First-principles data

ZrCo5B2 (space group Immm)
functional: r²SCAN
C44: 103 GPa
C55: 175 GPa
C66: 153 GPa

FrIF2 (space group R-3m)
functional: r²SCAN
mean Bader basin volume V_Bader of Fr: 43.2 Å³
mean Bader basin volume V_Bader of I: 49.6 Å³
mean Bader basin volume V_Bader of F: 17.1 Å³

LaFeC (space group C2/m)
functional: r²SCAN
E_form: -0.11 eV/atom

VMn4Co10Ga5 (space group R-3m)
functional: r²SCAN
density of electronic states at ε_F: 0.48 per eV per atom